Calculated properties

Q: What does DFT-PBEsol give for CoNi3Cu4 [I4/mmm] (at 15 GPa)?
A: The density of states within about 0.2 eV of the Fermi level is 1.209 states/eV per atom, the spin polarisation near the Fermi level is -60.81 % and the largest spin moment on one atom is 1.571 μB.

Q: What does r²SCAN+rVV10 give for MoPt2S6 [C2/m] (on the lattice of MoPt2Se6)?
A: The density of states within about 0.2 eV of the Fermi level is 0.213 states/eV per atom, the spin polarisation near the Fermi level is 79.07 % and the largest spin moment on one atom is 1.768 μB.